First-principles data

Within ωB97M-V/SMD//B3LYP-D4, INT2 for Sn–O cleavage by H3PO4 in the SnO2 cluster model Sn(OH)3-OSn(OH)3 in aqueous solution (2 further explicit waters, etchant at 1 mol/L, a path on which the metal first binds the new group; at this point: with the bond whole and a new group other than water on the metal) is found to have a WBI of the Sn–O bond to the leaving group of 0.37, an IAO charge on the central Sn atom of 1.96 e and a partial charge on the leaving oxygen from intrinsic atomic orbital analysis of -0.84 e.